We ran PBEsol on CdHg₃Te₂Se₂ (C2) and found that its ΔH_f is -0.24 eV atom⁻¹.
When HfWC (P31m) is calculated with PET-OMAD-S (machine-learned potential), the ΔH_f is -0.47 eV atom⁻¹.
We ran r2SCAN on Cd₃MgSe₃Te (P3m1) and found that its ΔH_f is -0.84 eV atom⁻¹.
When Ti₂PtCuAl₄ (Amm2) is calculated with PBEsol, the ΔH_f is -0.51 eV atom⁻¹.
We ran PET-OMat-S (machine-learned potential) on CaCdGe (P4/nmm) and found that its bulk modulus K is 46 GPa.
We ran PBEsol on BaPdBiO₆ (P312) and found that its bulk modulus K is 84 GPa.
When TaNb₃ (P2/m) is calculated with PBEsol, the lowest Γ-point phonon frequency excluding acoustic modes (imaginary reported as negative) is 101.5 cm^-1, the EPC constant λ is 1.176 and the 300 K electron mean free path is 2.693 nm.
We ran SevenNet-0 (machine-learned potential) on rutile VO2 (P42/mnm) (remark: doubtful: it relaxed to a cell whose proportions differ from the given one's by over 8%) and found that its lowest Γ-point phonon frequency excluding acoustic modes (imaginary reported as negative) is -65.87 cm^-1.
When Lu2AsBi (R-3m) is calculated with PBEsol, the average DOS within approximately ±0.2 eV of the Fermi level is 0.198 states/eV per atom, the mean Fermi speed is 7.015 10⁵ m/s, the G_H is 43.27 GPa, the VRH Young's modulus is 108.4 GPa, the C11 is 123.2 GPa and the C12 is 36.79 GPa.
We ran r2SCAN+SOC on CaY₂SbN (P4/mmm) and found that its calculated bandgap energy is 0.00 eV.
When LaMnFePb₂ (I4̄m2) is calculated with HSE06 (remark: not the ground state), the net magnetization is 1.47 Bohr magnetons per atom.
When cubic AlP is calculated with r2SCAN+D3(BJ)-ATM, the average ε_∞ is 7.316, the n_∞ (orientational average) is 2.705 and the optical birefringence (extraordinary minus ordinary) is 0.000. In the lab, AlP (F-43m) shows an electronic permittivity of 7.54 and a refractive index of 3 (zincblende, at 500 nm).